DFT results

G0W0 from r²SCAN (with r²SCAN's spin-orbit coupling added) gives As2 Mg2 Sr1 [P-3m1, No. 164] a smallest direct bandgap in single-shot GW (G₀W₀) with spin–orbit effects of 2.67 eV and a lowest direct bandgap relative to the fundamental bandgap (one-shot GW with spin-orbit interaction) of 0.30 eV.

r2SCAN meta-GGA gives Y3WB7 [Cmcm] an E_f of -0.64 eV atom⁻¹.

a fit to the RPA's screening (on r²SCAN's bands) predicts that marcasite RuP2 has a reciprocal screening length of 1.46 Å⁻¹.

r²SCAN+rVV10 predicts that CuAu-I InAlAs2 has a modulus of rigidity (G) of 35 GPa and a Young modulus of 91 GPa.